Calculated properties

compound	symmetry	case	method	remark	result
ScIn2GaO6	R3	-	vdW-DF2	doubtful	directionally averaged hole effective mass (harmonic mean) 1.944 m_0
CoAu2Ag	Pmm2	biaxial ε_∥ = +1%, (001) plane	EAM (force field)	-	mean atomic volume 15.6 Å^3/atom
CuZnO2	P3m1	-	SevenNet-l3i5 (machine-learned potential)	-	Θ_D (elastic) 242.4 K
W3MoSe7Te	P3m1	+1% uniaxial strain along [1-100]	rev-vdW-DF2	-	strain-induced change in total energy 0.968 meV atom⁻¹; uniaxial stress (+ tensile, − compressive) 1.639 GPa
In2GaSb3	Cc	+0.5% biaxial strain in the (010) plane	PET-OMat-S+D3(BJ) (machine-learned potential)	-	strain-induced change in total energy 0.421 meV atom⁻¹; average in-plane normal stress (+ tensile, − compressive) 0.407 GPa
Nb2W3	I4/mmm	-	optB88-vdW	-	density of states within about 0.2 eV of the Fermi energy 0.536 states/eV per atom
In3GaPAs3	Pm	-	SCAN	-	mean atomic volume 26.1 Å^3/atom
Mg4Se3Te	P3m1	-	PBEsol	-	Θ_D (elastic) 218.1 K